First-principles data

SnBr2I2 (C2/c) by r2SCAN+D3(BJ) => minimum first-shell coordination distance d_min of Sn 2.475 angstrom, d_max from Sn to its first coordination shell 2.669 angstrom
Ag4AuCuSn4 (Pm) by DFT-PBEsol => minimum first-shell coordination distance d_min of Sn 2.680 angstrom, d_max from Sn to its first coordination shell 3.262 angstrom